Computed values

NbO<sub>6</sub>Sr<sub>2</sub>Ti in No. 123, -1% (001) biaxial strain | PBE | out-of-plane strain normal to (001) 0.565 %